At the HSE12s level, hexagonal Al3Co (space group P6_3/mmc) shows a density of states within about 0.2 eV of the Fermi level of 0.142 states/eV per atom. At the r2SCAN+D4 level, rhombohedral LaLuAsBi (space group R3m) shows a density of states within about 0.2 eV of the Fermi level of 0.127 states/eV per atom. At the optB88-vdW level, trigonal Ge2Ga2Te5 (space group P-3m1) ((0001) biaxial strain, ε = +0.5%) shows a density of states within about 0.2 eV of the Fermi level of 0.340 states/eV per atom. According to MS1, rhombohedral TaSe2 (space group R-3m) (uniaxial [1-100] strain of +0.8%) has a density of states within about 0.2 eV of the Fermi level of 0.542 states/eV per atom and a mean Fermi velocity of 4.969 10⁵ m/s. According to HSE, orthorhombic PdNiLa4N4 (space group Cmmm) (remark: doubtful: the average over energy may be far from the value at the Fermi level itself, and can even change the other way) has a density of states within about 0.2 eV of the Fermi level of 0.033 states/eV per atom. At the WC level, RuCu8 (space group I4/mmm) shows a density of states within about 0.2 eV of the Fermi level of 0.696 states/eV per atom. At the HISS level, rhombohedral Al2V5C3 (space group R-3m) ([1-100], [11-20] shear strain component = +1.5%) shows a density of states within about 0.2 eV of the Fermi level of 0.366 states/eV per atom. According to HSE, tetragonal PbNbSn2O6 (space group P4mm) has a density of states within about 0.2 eV of the Fermi level of 0.103 states/eV per atom. At the DFT-LDA level, hexagonal AuMgP (space group P6_3/mmc) shows a density of states within about 0.2 eV of the Fermi level of 0.168 states/eV per atom. According to r2SCAN+D3(BJ), monoclinic Ta2Te3 (space group C2/m) ((001) biaxial strain, ε = -0.5%) has a density of states within about 0.2 eV of the Fermi level of 0.349 states/eV per atom, an energy relative to the unstrained cell of 0.522 meV/atom and a mean in-plane stress, positive in tension of -0.519 GPa. According to LAK, hexagonal Al3Zr2Hf2 (space group P6/mmm) ((0001) biaxial strain, ε = +2%) has a density of states within about 0.2 eV of the Fermi level of 0.392 states/eV per atom. According to r2SCAN+SOC, Rh5Al3 (space group Cmmm) (+1% biaxial strain in the (010) plane) has a density of states within about 0.2 eV of the Fermi level of 0.552 states/eV per atom. According to GGA-PBEsol, TiCu2Al (space group P4/mmm) has a density of states within about 0.2 eV of the Fermi level of 0.629 states/eV per atom, a mean Fermi velocity of 4.622 10⁵ m/s, a spin polarisation near the Fermi level of 2.95 % and a largest spin moment on one atom of 0.496 μB. At the r²SCAN level, orthorhombic SnW2Ta (space group Ama2) shows a density of states within about 0.2 eV of the Fermi level of 0.426 states/eV per atom. At the SCAN+rVV10 level, Hf2AuAl (space group I4/mmm) shows a density of states within about 0.2 eV of the Fermi level of 0.808 states/eV per atom and a mean Fermi velocity of 4.555 10⁵ m/s. According to r²SCAN, Ba2CaRuSe6 (space group I4/m) (+1.2% biaxial strain in the (001) plane) has a density of states within about 0.2 eV of the Fermi level of 0.440 states/eV per atom, a largest spin moment on one atom of 0.001 μB, an energy relative to the unstrained cell of 3.466 meV/atom and a mean in-plane stress, positive in tension of 1.597 GPa. According to optB86b-vdW, monoclinic BiAg4 (space group C2/m) (using the Ag4Sn cell parameters) has a density of states within about 0.2 eV of the Fermi level of 0.256 states/eV per atom. According to rev-vdW-DF2, orthorhombic ordered Hf2.5Zr0.5ZnO (space group Amm2) (under 16 GPa pressure) has a density of states within about 0.2 eV of the Fermi level of 0.627 states/eV per atom. At the MS1 level, Ti4MoIr3 (space group I4/mmm) shows a density of states within about 0.2 eV of the Fermi level of 0.502 states/eV per atom. According to GGA-PBEsol, cubic NbTi3N (space group Pm-3m) has a density of states within about 0.2 eV of the Fermi level of 0.577 states/eV per atom, a shear modulus (Hill average) of 85.71 GPa, a Young's modulus (Hill average) of 222.7 GPa, an elastic constant C11 of 272.2 GPa, an elastic constant C12 of 140.7 GPa and an elastic constant C44 of 102.3 GPa. At the GGA-PBEsol level, monoclinic ordered Zr0.5Ti0.5Ge0.5Si1.5 (space group C2) (uniaxial [001] strain of +2.4%) shows a density of states within about 0.2 eV of the Fermi level of 0.367 states/eV per atom, an energy relative to the unstrained cell of 7.327 meV/atom and a uniaxial stress, positive in tension of 6.513 GPa. According to HSE, hexagonal ZnLuGe (space group P6_3/mmc) (remark: doubtful: it relaxed to a cell whose proportions differ from the given one's by over 8%) has a density of states within about 0.2 eV of the Fermi level of 0.411 states/eV per atom. At the GGA-PBEsol level, rhombohedral Ni3Te4 (space group R-3m) (under 20 GPa pressure) shows a density of states within about 0.2 eV of the Fermi level of 0.582 states/eV per atom. At the r²SCAN level, hexagonal Ag3Cd (space group P6_3/mmc) (+1.5% biaxial strain in (0001), no Poisson relaxation) shows a density of states within about 0.2 eV of the Fermi level of 0.254 states/eV per atom, an energy relative to the unstrained cell of 4.460 meV/atom and a mean in-plane stress, positive in tension of 2.786 GPa. At the DFT-LDA level, monoclinic Pt2Co3Si5 (space group C2/m) shows a density of states within about 0.2 eV of the Fermi level of 0.451 states/eV per atom. At the OFR2 level, HfNiSi3 (space group P2/m) shows a density of states within about 0.2 eV of the Fermi level of 0.180 states/eV per atom. At the GGA-PBEsol level, rhombohedral Ni2Co3Fe2 (space group R3m) shows a density of states within about 0.2 eV of the Fermi level of 1.222 states/eV per atom, a spin polarisation near the Fermi level of -57.33 % and a largest spin moment on one atom of 2.422 μB. At the r²SCAN level, Zr2CoGe (space group P21/m) (+1% biaxial strain in the (010) plane, other dimensions held) shows a density of states within about 0.2 eV of the Fermi level of 0.921 states/eV per atom, an energy relative to the unstrained cell of 3.084 meV/atom and a mean in-plane stress, positive in tension of 2.815 GPa. At the HSE12s level, MoCo2Cu (space group I4/mmm) shows a density of states within about 0.2 eV of the Fermi level of 0.441 states/eV per atom and a mean Fermi velocity of 4.903 10⁵ m/s. According to r²SCAN, monoclinic V2Ti3N4 (space group C2/m) (under 16 GPa pressure) has a density of states within about 0.2 eV of the Fermi level of 0.247 states/eV per atom. According to GGA-PBEsol, tetragonal PtCo2Fe (space group P4/mmm) has a density of states within about 0.2 eV of the Fermi level of 1.032 states/eV per atom, a mean Fermi velocity of 3.196 10⁵ m/s, a spin polarisation near the Fermi level of -45.37 %, a largest spin moment on one atom of 2.729 μB and an orbital moment of the most magnetic element of 0.063 μB. According to MS-B86bl, tetragonal MoTi2Cd (space group P4/mmm) has a density of states within about 0.2 eV of the Fermi level of 0.883 states/eV per atom and a mean Fermi velocity of 3.040 10⁵ m/s.